Calculations on a substitutional I impurity at the Se site (site 2 of 3) in a sheet of Mo2S5Se3W2 (16.7% I doping) with DFT (LDA) yield a net spin moment of the cell of 1 μB and a largest spin moment on one atom of 0.509 μB.
Calculations on a substitutional Ag impurity at the Mg site (site 1 of 2) in Mg2N4SiSn in No. 82 (on 1 of 8 sublattice sites) with DFT-PBEsol (remark: doubtful) yield a net spin moment of the cell of 0.114 μB and a largest spin moment on one atom of 0.028 μB.
Calculations on S substituting for Br in H2Cd2O2BrCl in P3m1 (25% S) with PBE+D3(BJ) (remark: doubtful) yield a net spin moment of the cell of 1 μB and a largest spin moment on one atom of 0.387 μB.
With PBE+D3(BJ), we obtain for Ga substituting for Cd in Cd2ZnCl6 in P-3m1 (25% Ga) (remark: doubtful: the moment doesn't fit the electron count, so bands are partly filled on this k-mesh) a net spin moment of the cell of 0.778 μB and a largest spin moment on one atom of 0.320 μB.
With PBE+D4, we obtain for a substitutional Cl impurity at the S site (site 2 of 3) in Ga4S3Se in No. 156 (on 1 of 12 sublattice sites) (remark: doubtful: the moment doesn't fit the electron count, so bands are partly filled on this k-mesh) a net spin moment of the cell of 0.667 μB and a largest spin moment on one atom of 0.176 μB.
With rVV10, we obtain for a substitutional Bi impurity at the Sn site (next to 3 S and 3 Se) in PbSSe2Sn2 in No. 156 (25% Bi doping) (remark: doubtful) a net spin moment of the cell of 0.000 μB and a largest spin moment on one atom of 0.000 μB.
Calculations on N substituting for O (site 1 of 4) in TaNbV2O10 in P4 (10% N) with PBEsol+U yield a net spin moment of the cell of 1 μB and a largest spin moment on one atom of 0.451 μB.
With DFT-r2SCAN, we obtain for a neutral Cs vacancy in Cs2ReCl6 in Fm-3m (36-atom cell) a net spin moment of the cell of 11 μB and a largest spin moment on one atom of 2.282 μB.
Calculations on a substitutional Mg impurity at the Fe site in iron orthoniobate (FeNbO4) in No. 22 (on 1 of 6 sublattice sites) with DFT-PBEsol yield a net spin moment of the cell of 4 μB and a largest spin moment on one atom of 3.702 μB.
Calculations on a neutral As vacancy in wurtzite aluminum arsenide (simulation box of 72 atoms) with PBE0 (remark: doubtful) yield a net spin moment of the cell of 1 μB.
With revPBE, we obtain for a neutral Cu interstitial in α-cristobalite SiO2 in P41212 (24-atom cell) a net spin moment of the cell of 0.969 μB and a largest spin moment on one atom of 0.480 μB.
Calculations on F substituting for O (site 6 of 6) in La3YO6 in Pm (8.33% F) with DFT-r2SCAN (remark: doubtful: the moment doesn't fit the electron count, so bands are partly filled on this k-mesh) yield a net spin moment of the cell of 0.528 μB and a largest spin moment on one atom of 0.046 μB.
Calculations on a neutral Si vacancy in beta-silicon nitride in No. 176 (simulation box of 42 atoms) with PBE+D3(BJ) (remark: doubtful: the moment doesn't fit the electron count, so bands are partly filled on this k-mesh) yield a net spin moment of the cell of 3.834 μB and a largest spin moment on one atom of 0.669 μB.
Calculations on a neutral native P interstitial in α-cadmium diphosphide (simulation box of 24 atoms) with PBEsol+D3(BJ) (remark: doubtful) yield a net spin moment of the cell of 0.324 μB and a largest spin moment on one atom of 0.089 μB.
Calculations on a substitutional Au impurity at the Mg site (4-fold site) in Mg2O8Sn3 in No. 186 (on 1 of 4 sublattice sites) with DFT-PBE yield a net spin moment of the cell of 0.998 μB and a largest spin moment on one atom of 0.461 μB.
Calculations on a substitutional Cu impurity at the Zn site in CdO2Zn in No. 156 (1 in every 9, with -2.4% equibiaxial strain parallel to (0001) in the ordered crystal's frame) with DFT-PBEsol yield a net spin moment of the cell of 1.074 μB and a largest spin moment on one atom of 0.559 μB.
With PBE+D3(BJ), we obtain for a neutral As vacancy (site 3 of 3) in Al7As3P4 in No. 160 (simulation box of 42 atoms) (remark: doubtful) a net spin moment of the cell of 0.108 μB and a largest spin moment on one atom of 0.021 μB.
With BLYP, we obtain for a neutral Zr-on-Pb antisite defect (site 1 of 2) in O9Pb3Ti2Zr in No. 25 (simulation box of 30 atoms) (remark: doubtful) a net spin moment of the cell of 0.212 μB and a largest spin moment on one atom of 0.057 μB.
With DFT-PBE, we obtain for a neutral As vacancy (next to 4 In) in In3GaP2As2 in Pmm2 (32-atom cell) (remark: doubtful: the moment doesn't fit the electron count, so bands are partly filled on this k-mesh) a net spin moment of the cell of 0.592 μB and a largest spin moment on one atom of 0.109 μB.
Calculations on a substitutional C impurity at the N site (next to 3 Si) in Ge3N8Si3 in No. 174 (on 1 of 16 sublattice sites) with RPBE+D3 yield a net spin moment of the cell of 0.999 μB and a largest spin moment on one atom of 0.366 μB.
Calculations on Br substituting for S (6-fold site) in a sheet of GeBi2S2Te2 (1 in 8) with HSE03 (remark: doubtful) yield a net spin moment of the cell of 0.001 μB and a largest spin moment on one atom of 0.000 μB.
With PW91, we obtain for a substitutional P impurity at the O site (site 3 of 8) in NbO8TaY2 in No. 1 (on 1 of 16 sublattice sites) a net spin moment of the cell of 1 μB and a largest spin moment on one atom of 0.219 μB.
With PBE+D3(BJ), we obtain for Ge substituting for Ga in InGaSeTe in P-6m2 (under -0.5% of biaxial strain in the (0001) plane (on the ordered crystal's own axes), 1 in 8) (remark: doubtful: the moment doesn't fit the electron count, so bands are partly filled on this k-mesh) a net spin moment of the cell of 0.667 μB and a largest spin moment on one atom of 0.078 μB.
With PBE+D3(BJ), we obtain for a neutral In-on-Se antisite defect in In4S2SeTe in No. 156 (simulation box of 32 atoms) (remark: doubtful) a net spin moment of the cell of 0.335 μB and a largest spin moment on one atom of 0.044 μB.
With LAK, we obtain for a substitutional Nb impurity at the Zr site (site 2 of 2) in HfO8Zr3 in No. 38 (on 1 of 6 sublattice sites) a net spin moment of the cell of 1 μB and a largest spin moment on one atom of 0.776 μB.
Calculations on a substitutional Pb impurity at the In site in Al2Ga3InN6 in No. 115 (on 1 of 4 sublattice sites) with PBE+D3 (remark: doubtful) yield a net spin moment of the cell of 0.099 μB and a largest spin moment on one atom of 0.027 μB.
Calculations on a substitutional Ca impurity at the Y site in yttrium pyrogermanate (Y2Ge2O7) in No. 12 (on 1 of 6 sublattice sites) with SCAN yield a net spin moment of the cell of 1 μB and a largest spin moment on one atom of 0.234 μB.
Calculations on Ni substituting for Li in LiH in Fm-3m (3.7% Ni) with AM05 yield a net spin moment of the cell of 1 μB and a largest spin moment on one atom of 0.668 μB.
With DFT-PBEsol, we obtain for a substitutional Hg impurity at the In site (3-fold site) in CIn2S in No. 160 (7.14% Hg doping) (remark: doubtful: the moment doesn't fit the electron count, so bands are partly filled on this k-mesh) a net spin moment of the cell of 0.627 μB and a largest spin moment on one atom of 0.060 μB.
With DFT-r2SCAN, we obtain for a neutral Ge vacancy (site 1 of 2) in Ge2HfO8Sn in No. 5 (simulation box of 24 atoms) a net spin moment of the cell of 4 μB and a largest spin moment on one atom of 0.691 μB.
With DFT-r2SCAN, we obtain for a substitutional Sn impurity at the Al site in AlGa2N4Sc in No. 111 (on 1 of 4 sublattice sites) (remark: doubtful) a net spin moment of the cell of 0.481 μB and a largest spin moment on one atom of 0.044 μB.
With PBE+D3, we obtain for a substitutional O impurity at the N site (site 3 of 8) in GeN8Si5 in No. 6 (on 1 of 16 sublattice sites) (remark: doubtful) a net spin moment of the cell of 0.500 μB and a largest spin moment on one atom of 0.071 μB.